Calculated properties

Within transition-state theory on rev-vdW-DF2//r²SCAN+rVV10, the reaction Si-H* + SiMe3(NMe2) → Si-SiMe3* + HNMe2 (SiMe3(NMe2) = (dimethylamino)trimethylsilane) on α-cristobalite SiO₂(101) slab with 4.9 Si-H terminations per nm² of surface (A = 1.63 nm², P = 10 Pa) (remark: this method missed its lab check on sticking probabilities; with estimated vibrations) is found to have a log10 of the net rate per site in s⁻¹, ignoring competing reactions (150 °C) of -21.0, a log10 of the net rate per site in s⁻¹, ignoring competing reactions (250 °C) of -17.5, a log10 of the net rate per site in s⁻¹, ignoring competing reactions (350 °C) of -15.1 and a log10 of the net rate per site in s⁻¹, ignoring competing reactions (450 °C) of -13.4. Within transition-state theory on optB88-vdW//r²SCAN+rVV10, the reaction ZnEt2 → ZnEt* + Et* (ZnEt2 = diethylzinc) at a full inhibitor layer of (dimethylamino)trimethylsilane (bound by SiMe3(NMe2) → SiC5H14N* + ½ H2; 2.0 per nm²) on clean Mo(110) surface (A = 1.54 nm², P = 10 Pa) (remark: not checked against measurements; a lower path may exist; from a constrained structure, not a true saddle; the inhibitors move aside, over an unknown barrier; the top may be a constrained point on the way into the layer; with estimated vibrations) is found to have a log10 of the net rate per site in s⁻¹, ignoring competing reactions (150 °C) of 0.3, a log10 of the net rate per site in s⁻¹, ignoring competing reactions (250 °C) of 0.0 and a log10 of the net rate per site in s⁻¹, ignoring competing reactions (350 °C) of -0.3. The reaction Ru(EtCp)2 → Ru(EtCp)* + EtCp* (Ru(EtCp)2 = bis(ethylcyclopentadienyl)ruthenium) at a full inhibitor layer of butylphosphonic acid (bound by BuPO3H2 → PC4H10O3* + ½ H2; 5.4 per nm²), less one molecule per cell, on clean W(110) surface (A = 1.48 nm², P = 10 Pa) was studied in transition-state theory on rev-vdW-DF2//r²SCAN+rVV10 (remark: not checked against measurements; from a constrained structure, not a true saddle; the final products' energy is unknown; the inhibitors move aside, over an unknown barrier; the reference layer relaxed to a lower form; with estimated vibrations), where its log10 of the net rate per site in s⁻¹, ignoring competing reactions (150 °C) equals -110.1, its log10 of the net rate per site in s⁻¹, ignoring competing reactions (250 °C) equals -89.4 and its log10 of the net rate per site in s⁻¹, ignoring competing reactions (350 °C) equals -75.3. Within transition-state theory on optB88-vdW//r²SCAN+rVV10, the reaction C2H5S* → C2H4 + S* + H* at a full inhibitor layer of ethanethiol (bound by EtSH + OH* → C2H5S* + H2O; 4.5 per nm²) on amorphous Al₂O₃ with 7.2×10¹⁴ OH/cm² (slab cell with a surface area of 1.11 nm²) (remark: r2SCAN+rVV10 missed its lab check on layers' densities and losses; one patch of a glass that a learned potential made; the slab has a lower form; with estimated vibrations) is found to have a log10 of the net rate per site in s⁻¹, ignoring competing reactions (150 °C) of -13.3, a log10 of the net rate per site in s⁻¹, ignoring competing reactions (250 °C) of -8.2, a log10 of the net rate per site in s⁻¹, ignoring competing reactions (350 °C) of -4.7 and a log10 of the net rate per site in s⁻¹, ignoring competing reactions (450 °C) of -2.2. Within transition-state theory on r²SCAN+rVV10, the reaction HfCp2Cl2 → C10H9Cl2Hf* + H* (by C-H scission; HfCp2Cl2 = dichlorobis(cyclopentadienyl)hafnium) at a full inhibitor layer of aniline (bound by aniline → C6H6N* + ½ H2; 1.9 per nm²) on clean Ru(0001) surface (A = 1.57 nm², P = 10 Pa) (remark: not checked against measurements; assumes that the H is carried off; with estimated vibrations) is found to have a log10 of the net rate per site in s⁻¹, ignoring competing reactions (150 °C) of 4.1, a log10 of the net rate per site in s⁻¹, ignoring competing reactions (250 °C) of 4.0 and a log10 of the net rate per site in s⁻¹, ignoring competing reactions (350 °C) of 3.7. Within transition-state theory on optB88-vdW//r²SCAN+rVV10, the reaction N-H* + AlMe2(OiPr) → N-AlMe2* + iPrOH (AlMe2(OiPr) = isopropoxodimethylaluminium) on NH₂/NH-terminated amorphous Si₃N₄ (4.3 NH₂/nm², 4.3 NH/nm²) (A = 1.16 nm², P = 10 Pa) (remark: r2SCAN+rVV10 missed its lab check on sticking probabilities; a lower path may exist; its edge-sharing tetrahedra may be unusually reactive; one patch of a glass that a learned potential made; the slab has a lower form) is found to have a log10 of the net rate per site in s⁻¹, ignoring competing reactions (150 °C) of 2.4, a log10 of the net rate per site in s⁻¹, ignoring competing reactions (250 °C) of 4.3, a log10 of the net rate per site in s⁻¹, ignoring competing reactions (350 °C) of 4.3 and a log10 of the net rate per site in s⁻¹, ignoring competing reactions (450 °C) of 4.2. Within transition-state theory on ωB97M-V//r²SCAN+rVV10, the reaction C3H9OSi* + H* → C3H10OSi at a full inhibitor layer of (diethylamino)trimethylsilane (bound by SiMe3(NEt2) + H* → SiC3H9* + C4H11N; 2.5 per nm²) on amorphous HfO₂ with 6.7×10¹⁴ OH/cm² (slab cell with a surface area of 1.19 nm²) (remark: r2SCAN+rVV10 missed its lab check on layers' densities and losses; one patch of a glass that a learned potential made; the loss may only thin the layer) is found to have a log10 of the net rate per site in s⁻¹, ignoring competing reactions (150 °C) of -4.1, a log10 of the net rate per site in s⁻¹, ignoring competing reactions (250 °C) of 0.4, a log10 of the net rate per site in s⁻¹, ignoring competing reactions (350 °C) of 3.3 and a log10 of the net rate per site in s⁻¹, ignoring competing reactions (450 °C) of 5.0. The reaction Ru(EtCp)2 → Ru(EtCp)* + EtCp* (Ru(EtCp)2 = bis(ethylcyclopentadienyl)ruthenium) at a full inhibitor layer of benzenethiol (bound by PhSH → C6H5S* + ½ H2; 5.4 per nm²) on clean Cu(111) surface (A = 1.48 nm², P = 10 Pa) was studied in transition-state theory on rev-vdW-DF2//r²SCAN+rVV10 (remark: not checked against measurements; a surface atom is drawn up, over an unknown barrier; from a constrained structure, not a true saddle; the final products' energy is unknown; with estimated vibrations), where its log10 of the net rate per site in s⁻¹, ignoring competing reactions (150 °C) equals -38.6, its log10 of the net rate per site in s⁻¹, ignoring competing reactions (250 °C) equals -31.3 and its log10 of the net rate per site in s⁻¹, ignoring competing reactions (350 °C) equals -26.3. Within transition-state theory on HSE06-D3(BJ)//r²SCAN+rVV10, the reaction O-[C5H13O2Si]* + Hf(NMe2)4 → O-Hf(NMe2)3* + [C5H13O2Si]NMe2* (Hf(NMe2)4 = tetrakis(dimethylamido)hafnium) at a full inhibitor layer of trimethoxy(propyl)silane (bound by Si(nPr)(OMe)3 + H* → SiC5H13O2* + CH4O; 2.3 per nm²), less one molecule per cell, on hydroxylated monoclinic ZrO₂(1̄11) facet bearing 4.5 bridging OH groups per square nanometer (A = 1.33 nm², P = 10 Pa) (remark: not checked against measurements; from a constrained structure, not a true saddle; the product can fall back, so it assumes a further step that takes 1 s; the true top may be higher; with estimated vibrations) is found to have a log10 of the net rate per site in s⁻¹, ignoring competing reactions (150 °C) of -26.9, a log10 of the net rate per site in s⁻¹, ignoring competing reactions (250 °C) of -21.8 and a log10 of the net rate per site in s⁻¹, ignoring competing reactions (350 °C) of -20.3. Within transition-state theory on r²SCAN+rVV10, the reaction [C2H5O]* + Ru(dmbd)(CO)3 → [C2H5O]Ru(dmbd)(CO)2* + CO (Ru(dmbd)(CO)3 = tricarbonyl(2,3-dimethylbutadiene)ruthenium) at a full inhibitor layer of ethanol (bound by EtOH → C2H5O* + ½ H2; 6.7 per nm²) on pristine TiN(100) (A = 1.78 nm², P = 10 Pa) (remark: not checked against measurements; from a constrained structure, not a true saddle; the final products' energy is unknown; with estimated vibrations) is found to have a log10 of the net rate per site in s⁻¹, ignoring competing reactions (150 °C) of -61.8, a log10 of the net rate per site in s⁻¹, ignoring competing reactions (250 °C) of -50.7 and a log10 of the net rate per site in s⁻¹, ignoring competing reactions (350 °C) of -43.1.